CsCu₂Br₃ in Cmcm, No. 63, under uniaxial strain of -1% in the [010] direction | GLLB-SC | me* 0.40 m_0
MgCdW₂O₈ in P2, No. 3, under uniaxial strain of +2.4% in the [001] direction | PBE | me* 2.77 m_0
Cd₄Sn₂SiGeO₁₂ in R3̄, No. 148 | r2SCAN+rVV10 | me* 0.21 m_0
ScGa₂AlN₄ in Pm, No. 6 | PBEsol | me* 0.26 m_0